Computed values

formula  system  functional  mean net Bader charge of Ca [e]  mean net Bader charge of Zr [e]  mean net Bader charge of O [e]
antipolar orthorhombic (Pbca) ZrO<sub>2</sub> doped with 3.12 cat.% Ca, charge-compensated by oxygen vacancies on 1.56% of the O sites  Zr<sub>31</sub>CaO<sub>63</sub> SQS supercell, one configuration, matched to the polar phase's (111) plane at +1% biaxial strain, own lowest-energy orientation  r2SCAN+rVV10  1.59  2.69  -1.35